Simulation summary

With r2SCAN ΔSCF on r2SCAN+rVV10 geometries, we obtain for an O atom (in Cl3HOW; bonded to H and W) of the adsorbed product of the step O-WCl4* + H2O → O-WCl3(OH)* + HCl (earlier: WCl5 binds at O-H and loses Cl as HCl) on (101)-oriented α-cristobalite SiO2 with a single-silanol surface concentration of 4.9 × 10¹⁴ cm⁻² (adsorbate coverage of 0.61 per nm²) (remark: its lab check passed, but had no case like this; the product may have lower forms; less sure, as electrons probably drifted into a level that the hole pulls down) a BE(O 1s) relative to E_vac of the surface prior to adsorption (single-line experimental calibration) of 538.03 eV, an oxygen 1s core-electron binding energy shift (ΔCEBE) from the same level in the substrate of 0.06 eV and an O 1s final-state shift vs. the substrate line of -0.73 eV.
With r2SCAN with HSE06 band edges, we obtain for an As_Ge center in argutite (GeO2) (under the most favourable growth conditions for the dopant, Δμ_As = -1.45 eV and Δμ_Ge = -3.17 eV relative to the elemental phases) (remark: not checked against measurements) a ΔEf(q = +1) with the Fermi energy at the VBM of -1.98 eV, a ΔEf(q = -1) with the Fermi energy at the VBM of 5.43 eV and a formation energy (EF = Eg/2) of -0.10 eV.
With ωB97M-V//ωB97X-D3(BJ), we obtain for the gas-phase dissociation Ru(acac)2(CO) → Ru(acac)(CO) + acac (acac: acetylacetonato) (remark: not checked against measurements) a dissociation energy at 0 K of 3.71 eV.
Calculations on the reaction SiH2Cl* → SiH2* + Cl* on Si-terminated ZrSi2(021) (axes c < a < b) with RPBE//rev-vdW-DF2 (remark: the barrier may be too low, as DFT didn't follow the whole path) yield an activation barrier relative to the adsorbed reactant of 0.52 eV.
With r2SCAN+rVV10, we obtain for HCOOH adsorbate on (2×1)-reconstructed diamond(100) terminated by one H per surface dimer atom (molecularly adsorbed at 0.99 per nm²) a deformation energy of the surface of 0.01 eV, a deformation energy of the adsorbate of 0.00 eV, an interaction energy of the deformed adsorbate and surface of -0.28 eV, a nonlocal dispersion contribution to the adsorption energy of -0.15 eV, a change in zero-point energy upon adsorption of 0.01 eV and a highest harmonic ν̃ of the adsorbate of 3640 cm⁻¹.
Calculations on the reaction RuCp2* → Ru(cyclo[CCHCHCHCH])(Cp)* + H* on Al-terminated RuAl(100) with rev-vdW-DF2 (remark: this method puts whole depositions too far uphill) yield a ΔE_rxn (species adsorbed separately) of -1.51 eV.
With r²SCAN, we obtain for a Ga atom (bonded to 4 O; 2.83 Å from the defect) at an O vacancy (charge +2; the missing O was bonded to 3 Ga; nearest metals Ga at 2.3 Å, Ga at 2.6 Å, Ga at 2.8 Å, Ga at 2.8 Å and Zn at 2.9 Å) in amorphous In-Ga-Zn oxide (In:Ga:Zn = 1:3:2) (remark: such values missed their lab check; a learned potential made the glass) a quadrupole interaction constant C_Q of the ⁷¹Ga nucleus of 25.8 MHz and an EFG asymmetry parameter η of 0.56.
With B3LYP-D4/C-PCM, we obtain for the third transition state in the aqueous cleavage of the Si-H bond of Si-H at a corner of a ten-atom cage cut from silicon and capped with H, as on a (111) face (a cluster model of silicon) by F⁻ (3 further explicit waters, etchant at 1 mol/L, associative path; at this point: 2 H transfers) a silicon–hydrogen separation along the bond to the leaving group of 3.199 angstrom and an imaginary-mode frequency νi (magnitude) of 1298 cm⁻¹.
With DLPNO-CCSD(T)/CBS//B3LYP-D4 plus ωB97M-V/SMD solvation, we obtain for the aqueous cleavage of the Si-H bond of SiH(SiH3)2-H (a cluster model of silicon) by OH⁻ (2 further explicit waters, etchant at 1 mol/L, associative path) (remark: this method missed its lab check; no saddle was found, so a constrained structure stands in for it) a Gibbs free energy change ΔG on going from the separated reactants to the second TS (Si–H scission) at 25 °C of 73.8 kJ mol⁻¹.
With harmonic transition-state theory on rev-vdW-DF2, we obtain for the reaction AlCl2I* → AlClI* + Cl* on Al-terminated Al3Ti(110) (remark: this method missed its lab check on barriers) a log10 of the forward rate constant in s⁻¹ at 200 °C of 10.7, a log10 of the forward rate constant in s⁻¹ at 300 °C of 11.0, a log10 of the forward rate constant in s⁻¹ at 400 °C of 11.3, a base-10 logarithm of the per-site reverse rate constant in s⁻¹ at 300 °C and unit coverages of 11.9 and a log10 of the reaction probability per incident gas molecule at 300 °C of 0.0.
Calculations on the gas-phase reaction BCl2(OH) → BCl(OH) + Cl with a collision-limit estimate on CCSD(T)//PBE0-D3(BJ) (remark: not checked against measurements) yield a log₁₀ of the upper-bound high-pressure-limit rate coefficient in s⁻¹ at 200 °C of -37.6, a log₁₀ of the upper-bound high-pressure-limit rate coefficient in s⁻¹ at 300 °C of -28.1 and a log₁₀ of the upper-bound high-pressure-limit rate coefficient in s⁻¹ at 400 °C of -21.4.
With TASK on r2SCAN geometries, we obtain for F-43m SiGe with [Tl_Ge] = 1.5×10²¹ cm⁻³ (6.25% of Ge sites) (ordered alloy, periodically repeated neutral dopants, lattice constants fixed at the undoped r2SCAN values, no SOC) (remark: not checked against measurements; the mass is rough, as the band is strongly mixed) a doped-to-undoped band velocity ratio at the Fermi surface, corrected for supercell band folding of 0.99.